Calculated properties

Compound & Space group & Case & Method & Remark & Result \\
\hline
HfZrO4 & Pc & Al on Zr's site next to N on O's site, polar orthorhombic phase, Hf and Zr in alternate (001) planes, charge -1, spin 1/2, on the O site with 1 Hf and 2 Zr at a mean 2.11 Å, about C1 symmetry, nucleus: Al with 5 O at 1.92 to 2.06 Å and 1 N at 1.97 Å, part of the defect, 1.97 Å from the atom with the most spin & PBEsol on HSE06 geometries & - & quadrupole coupling eQVzz/h of ²⁷Al -6.19 MHz; net spin on the atom (in its Voronoi cell) -0.002 electrons \\
Al$_{7}$BN$_{8}$ & No. 8 & platinum replacing aluminum ($\mathrm{Pt_{Al}}$), an ordered alloy, on the 4b site with 4 N neighbours at a mean 1.90 Å & r2SCAN with HSE06 band edges & spin-orbit coupling matters here, and is left out; less sure for a partly filled d or f shell; the host's gap may be too narrow & transition level above valence band (+2/+1) 0.81 eV; transition level below conduction band (+2/+1) 4.28 eV; transition level above valence band (+1/0) 2.18 eV; transition level below conduction band (+1/0) 2.91 eV; transition level above valence band (0/-1) 2.79 eV; transition level below conduction band (0/-1) 2.30 eV \\
gas-phase dissociation SbCl3(SMe2) → SbCl2(SMe2) + Cl & - & - & CCSD(T)//ωB97X-D3(BJ) & not checked against measurements & bond dissociation energy at 0 K 3.42 eV \\
oxidation of the Ge–Si bond in the SiGe cluster model GeH$_{2}$(SiH$_{3}$)-SiH$_{3}$ by H$_{2}$O$_{2}$ in aqueous solution & - & 2 further explicit waters, etchant at 1 mol/L, multistep oxidation & ωB97M-V/SMD//B3LYP-D4 & this method missed its lab check; the change with temperature is unreliable; ωB97M-V's barriers for Ge and SiGe are far above those from measured etch rates & Gibbs energy barrier at 80 °C (largest rise from the reactants or any minimum reached first) 150.2 kJ/mol; log10 of the Eyring rate per bond in s⁻¹ (80 °C, 1 mol/L of etchant) -9.3 \\
amorphous ternary oxide containing gallium and zinc in a mole ratio of 1 to 1 & - & O atom (neighbours Zn at 1.90 Å (which has 4 O), Zn at 1.91 Å (4 O), Zn at 1.93 Å (4 O)), defect-free, quenched sample 6, 1 eV broadening, energy scale calibrated to ZnO's measured peak & r2SCAN with half a core hole & not checked against measurements; a learned potential made the glass & peak cross-section of the O K-edge absorption (1st of 5 peaks) 1.01 Mb; peak cross-section of the O K-edge absorption (2nd of 5 peaks) 0.90 Mb; peak cross-section of the O K-edge absorption (3rd of 5 peaks) 0.77 Mb; peak cross-section of the O K-edge absorption (4th of 5 peaks) 0.74 Mb; peak cross-section of the O K-edge absorption (5th of 5 peaks) 0.44 Mb \\
amorphous 4:2:3 indium-gallium-zinc oxide & - & O atom (bonded to 3 In; 3.26 Å from the defect) at interstitial H (charge +1; as a hydroxyl; nearest metals In at 2.6 Å, In at 2.7 Å, In at 2.8 Å, In at 2.9 Å and Ga at 3.1 Å) & r²SCAN & such values missed their lab check; a learned potential made the glass & quadrupole coupling C_Q of ¹⁷O 5.67 MHz; field-gradient asymmetry η 0.07 \\
MoF$_{5}$(ads) → MoF$_{4}$(ads) + F(ads) on Mo(110) at a H precoverage of 10.7 nm⁻² & - & 1.12 nm² cell & optB88-vdW//rev-vdW-DF2 & the same calculation in rev-vdW-DF2 missed its lab check on clean surfaces' barriers; an adsorbed state may be short-lived & activation barrier from the adsorbed reactant 0.21 eV \\
β-SiC & - & manganese replacing silicon ($\mathrm{Mn_{Si}}$), 3C polytype, charge -1, spin 2, about Cs symmetry, nucleus: Si with 4 C at 1.82 to 1.89 Å, 3.11 Å from the atom with the most spin, mean of 2 alike & r2SCAN on HSE06 geometries & - & net spin on the atom (in its Voronoi cell) 0.027 electrons \\